We ran HSE06-D3(BJ)//r2SCAN+rVV10 on the ligand transfer O* + SO2Cl2 → O-SO2Cl* + Cl*, which hands Cl to a top Y atom (originally bonded to 5 O) on (111)-oriented bixbyite Y₂O₃ with a clean surface (periodic surface cell, 1.94 nm² in area) (remark: not checked against measurements) and found that its ΔE_ads before reaction (negative if bound) is -1.28 eV and its energy of the product relative to the separated reactants is -2.64 eV.
When a homoepitaxial Rh adatom layer on Rh(100) (slab area 1.16 × 10⁻¹⁴ cm² per cell) is calculated with rev-vdW-DF2 (remark: not checked against measurements; lies above a mixture of thinner and denser layers in rev-vdW-DF2), the E_f per adsorbate at 3.4 nm⁻² (average, referenced to bulk Rh) is 0.38 eV, the E_f per adsorbate at 5.2 nm⁻² (average, referenced to bulk Rh) is 0.36 eV, the E_f per adsorbate at 6.9 nm⁻² (average, referenced to bulk Rh) is 0.22 eV, the E_f per adsorbate at 8.6 nm⁻² (average, referenced to bulk Rh) is 0.20 eV, the E_f per adsorbate at 10.3 nm⁻² (average, referenced to bulk Rh) is 0.14 eV and the E_f per adsorbate at 12.0 nm⁻² (average, referenced to bulk Rh) is 0.08 eV.
We ran HSE06 on r2SCAN+rVV10 geometries on polar orthorhombic (Pca21) ZrO₂ with Lu on 6.25% of the cation sites and compensating vacancies on 1.56% of the O sites ((111) film, -2% biaxial strain, one Zr₃₀Lu₂O₆₃ SQS, lowest-barrier unconstrained switching path found, 32 f.u.) and found that its calculated electronic band gap (at the transition state) is 5.26 eV.
When Ruddlesden-Popper Ba4Hf3O10 ((001) film at 0% biaxial strain, space group I4/mmm, the ideal Ruddlesden-Popper cell's axes a ≤ b, single domain at 0 K and fixed strain) is calculated with r2SCAN+rVV10 with PBEsol's Born charges and ε∞ (remark: not checked against measurements), the out-of-plane differential permittivity averaged over fields from −1 to +1 MV/cm is 23.1, the induced out-of-plane polarisation at a field of 1 MV/cm is 1.96 μC/cm2 and the stored energy density U (E = 1 MV/cm, out of plane) is 0.98 J/cm³.
When an In atom (bonded to 6 O; 3.95 Å from the defect) at interstitial H (charge -1; as a hydroxyl; nearest metals In at 2.5 Å, In at 2.6 Å, Zn at 2.6 Å, Zn at 2.7 Å and Zn at 2.7 Å) in amorphous In-Ga-Zn oxide (In:Ga:Zn = 3:1:2) is calculated with r2SCAN (remark: not checked against measurements; a learned potential made the glass; metals trap two of the electrons, and in HSE06 such forms are almost never as stable as charge +1; includes a lasting rearrangement of the glass; without the cell's charged background, about 0.2 eV higher per unit of positive charge; with the core hole its sign may differ), the In 1s binding energy shift in the initial-state approximation, relative to the In mean in the pristine film is -0.33 eV and the In 1s binding energy shift in the initial-state approximation, relative to the same atom without the defect is 0.10 eV.
When a self-supporting film (orientation (011̄2), thickness 1.48 nm) of Al₃Pt₂ (P3̄m1) (at 300 K, for charge transport in the [011̄1̄] direction in a slab of 21 atomic planes) is calculated with PBEsol + non-self-consistent spin-orbit coupling on rescaled r2SCAN geometries (remark: not checked against measurements), the ballistic conductance per unit width at E − E_F = -0.2 eV is 4.76 G₀/nm, the ballistic conductance per unit width at E − E_F = -0.1 eV is 4.61 G₀/nm, the ballistic conductance per unit width at E − E_F = +0.1 eV is 4.20 G₀/nm and the ballistic conductance per unit width at E − E_F = +0.2 eV is 4.08 G₀/nm.
When Li(Zn)-Fᵢ in InGaZnO₄ (IGZO) (P2/m) (Ga and Zn ordered in rows, charge -1, spin 1/2, about C1 symmetry, nucleus: Zn with 5 O at 1.97 to 2.12 Å, 2.12 Å from the atom with the most spin) is calculated with r2SCAN on HSE06 geometries (remark: the isotropic part lacks core polarization), the isotropic hyperfine coupling constant of ⁶⁷Zn is -19.6 MHz and the ⁶⁷Zn anisotropic hyperfine constant b (A∥ = a + 2b) is 1.71 MHz.
When SiMe4 adsorbed on a free monolayer of WSe2 (coverage 0.66 per nm², intact) is calculated with HSE06-D3//r2SCAN+rVV10 (remark: not checked against measurements), the electronic adsorption energy ΔE_ads, exothermic negative is -0.58 eV.
We ran HSE06 on Y(Al)-Zn(Al) in alpha-alumina (charge 0, spin 1/2, about C1 symmetry, nucleus: Y with 8 O at 2.07 to 3.04 Å, part of the defect, 4.19 Å from the atom with the most spin) (remark: the isotropic part lacks core polarization) and found that its smallest-magnitude principal value of the ⁸⁹Y hyperfine tensor is -5.16 MHz, its intermediate-magnitude principal value of the ⁸⁹Y hyperfine tensor is -5.20 MHz and its ⁸⁹Y principal hyperfine coupling constant (largest in magnitude) is -13.0 MHz.
We ran ωB97M-V/C-PCM//B3LYP-D4 on the splitting of the silicon–bromine bond of Si(SiH₃)₃–Br (a cluster mimicking silicon etched with a halogen) by HF₂⁻ in water (explicit solvation by 4 further H2O, 1 mol dm⁻³ etchant, by an associative mechanism) (remark: this method missed its lab check; rough, as its top isn't a saddle) and found that its largest free energy barrier at 25 °C measured from the reactants or any preceding minimum is 20.7 kJ/mol and its log10 of the pseudo-first-order Eyring rate constant per bond in s⁻¹ at 25 °C and 1 mol/L etchant is 9.2.
We ran HSE06 on r2SCAN geometries on an O atom (bonded to 3 In and 1 Ga; 2.75 Å from the defect) at an O vacancy with one H 2.5 Å away (charge -1; as H on metal; the missing O was bonded to 3 In and 1 Ga; the metals nearest to the vacant site are Ga at 1.6 Å, In at 2.1 Å, In at 2.2 Å, In at 2.4 Å and In at 3.6 Å) in amorphous 10:1:1 indium-gallium-zinc oxide (remark: such values missed their lab check; a learned potential made the glass; the structure isn't a minimum in HSE06; metals trap two of the electrons, and in HSE06 such forms are almost never as stable as charge +1) and found that its oxygen-17 quadrupolar coupling C_Q is 2.69 MHz.
We ran r2SCAN on an O atom (bonded to 3 In; 3.09 Å from the defect) at interstitial H (charge -1; as a hydroxyl; nearest metals Ga at 2.4 Å, Ga at 2.6 Å, Ga at 2.6 Å, In at 2.7 Å and In at 3.4 Å) in In-Ga-O in the amorphous phase (In:Ga at. ratio 1:1) (remark: not checked against measurements; a learned potential made the glass; metals trap two of the electrons, and in HSE06 such forms are almost never as stable as charge +1; without the cell's charged background, about 0.2 eV higher per unit of positive charge; with the core hole its sign may differ) and found that its O 1s binding energy shift in the initial-state approximation, relative to the O mean in the pristine film is -0.49 eV and its O 1s binding energy shift in the initial-state approximation, relative to the same atom without the defect is -0.09 eV.
We ran r2SCAN+rVV10 on an F atom (bonded to Ge of the surface) of reacted SF6 (split into F3S (on Ge), F (on Ge) and 2 × F (on Si)) on bare Si0.5Ge0.5(100), with buckled dimers (p(2×2)) (coverage 0.82 per nm²) (remark: one random arrangement of the alloy; other products may be lower) and found that its bond length between adsorbate F and surface Ge is 1.75 angstrom and its height above the topmost non-hydrogen atom of the adsorbate-free surface is 1.2 angstrom.
We ran r2SCAN on Mo_Ti at the (131) twin boundary in C54 TiSi₂ (in place of one titanium atom 1.0 Å off the boundary plane, one impurity atom per 0.73 nm², indexed with a < b < c) (remark: not checked against measurements) and found that its segregation energy E_seg (zero: solute substituting in bulk TiSi₂, negative: bound) is 0.24 eV.
We ran ωB97X-D3(BJ) on the gas-phase ligand exchange Cu(dmap)2 + BCl3 → Cu(dmap)Cl + BCl2OCH(CH2N(CH3)2)(CH3) (dmap: 1-dimethylamino-2-propoxide) and found that its Δ_rS(298 K, 1 bar) is 16.4 J/(mol K) and its ΔZPVE from reactants to products is 8.9 kJ/mol.
We ran LAK on r2SCAN geometries on AlP (F-43m) with a substitutional beryllium concentration of 1.5×10²¹ cm⁻³ (6.25% of the aluminum sublattice) (regularly spaced neutral dopants, constrained to the pristine r2SCAN cell, no SO coupling) (remark: not checked against measurements) and found that its hole Fermi energy (E_v − E_F) with the acceptors replaced by host atoms and their holes compensated by jellium is 0.205 eV.
We ran r2SCAN+rVV10 on a shorted metal-ferroelectric-metal structure of Pca2_1 Hf₀.₅Zr₀.₅O₂(001) with W(110) as top and bottom electrodes (8 cation planes thick, ordered alloy, bcc W strained to fit the film, single domain, polarization counted from cubic fluorite, with Ga in place of all the outermost cations and 1/2 O removed for each outermost cation at its top interface, polarized away from the top interface, planes counted from the interface that the polarization points away from) (remark: not checked against measurements; an interface reacted) and found that its average Bader charge of the cations in cation plane 1 is 1.48 e, its average Bader charge of the cations in cation plane 2 is 2.67 e, its average Bader charge of the cations in cation plane 3 is 2.68 e, its average Bader charge of the cations in cation plane 4 is 2.68 e, its average Bader charge of the cations in cation plane 5 is 2.68 e and its average Bader charge of the cations in cation plane 6 is 2.68 e.
We ran G0W0@ωB97X-D3(BJ)//ωB97X-D3(BJ) on gaseous SbOCl2 (name: dichlorooxoantimony) (remark: not checked against measurements) and found that its vertical ionization energy from occupied level 13 (counted from the HOMO, degenerate levels as one) is 14.4 eV, its vertical ionization energy from occupied level 14 (counted from the HOMO, degenerate levels as one) is 15.1 eV, its vertical ionization energy from occupied level 15 (counted from the HOMO, degenerate levels as one) is 18.4 eV, its vertical ionization energy from occupied level 16 (counted from the HOMO, degenerate levels as one) is 25.1 eV, its vertical ionization energy from occupied level 17 (counted from the HOMO, degenerate levels as one) is 25.7 eV and its vertical ionization energy from occupied level 18 (counted from the HOMO, degenerate levels as one) is 25.8 eV.
When the band of the Si-O stretch of OH bonded to Si (the lower in wavenumber of 2 such; 3 modes per cell) at the reacting site before the step O-H* + HfCl4 → O-HfCl3* + HCl on α-quartz SiO2(10-10) with 7.6 vicinal silanols per nm² (1.3 nm² cell) is calculated with PBEsol (remark: such values missed their lab check in r2SCAN+rVV10), the intensity-weighted mean harmonic frequency is 894 cm⁻¹.
We ran r2SCAN on Bi_Ta substitutional defect in amorphous Ta₄N₅ (averaged over sites) (remark: not checked against measurements; a learned potential made the glass; some hops differ from the host atom's; only 2 sites gave a value; sites were chosen for an easy hop of the host's atom) and found that its E_bind to an adjacent Ta vacancy (> 0 for attraction) is -0.07 eV and its relative activation energy for vacancy hopping vs Ta (barrier difference less binding) is 0.02 eV.
When Fe(Ga) in cubic gallium antimonide (charge state -1, 4 unpaired electrons, free-carrier scattering neglected, defect concentration 1 × 10²⁰ cm⁻³, T = 300 K, RTA) is calculated with r2SCAN + T-matrix and Boltzmann transport (remark: this method missed its lab check on dopants that give free carriers; the defect's scattering is probably a little low; leaves out scattering by the defect's spin or reorientation), the frequency below which phonons carry 50% of the heat is 1.1 THz and the phonon mean free path Λ corresponding to a normalized cumulative thermal conductivity of 50% is 400 nm.
When the etch step (*N)2(*NH)Si(CH3) + H2O(g) → (*N)2(*NH)Si(OH) + CH4(g) (H2O replacing CH3) on β-Si₃N₄(0001) surface with 6.0 NH₂ groups and 6.0 NH groups per nm² (simulation box with 1.50 nm² in-plane area) is calculated with rev-vdW-DF2//r2SCAN+rVV10 (remark: not checked against measurements), the ΔE_ads prior to reaction (< 0 when bound) is -0.47 eV, the ΔE_rxn with reactants and products at infinite separation is -1.50 eV, the E(adsorbed products) − E(separated reactants) is -1.63 eV and the E_des of the gaseous product is 0.13 eV.
We ran r2SCAN on an O atom (bonded to 4 In; 3.27 Å from the defect) at an O vacancy (charge 0; the missing O was bonded to 4 In; nearest metals In at 2.0 Å, In at 2.0 Å, In at 2.5 Å, In at 2.6 Å and In at 3.3 Å) in amorphous In-Zn oxide (In:Zn = 2:1) (remark: such values missed their lab check; a learned potential made the glass; it may ionize in a larger cell; includes a lasting rearrangement of the glass) and found that its oxygen-17 quadrupolar coupling C_Q is 2.24 MHz and its η_Q is 0.54.
We ran PBEsol on the band of the bend of NH bonded to three Al (the 3rd highest in wavenumber of 3 such; 2 modes per cell) at the reacting site after the step O-H* + MoO2Cl2 → O-MoO2Cl* + HCl on (101̄0) surface of AlN with one OH group bonded to each outermost aluminum and one hydrogen atom to each outermost nitrogen (computational cell 0.9 nm² in area) (remark: the product may have lower forms) and found that its intensity-weighted mean harmonic frequency is 858 cm⁻¹.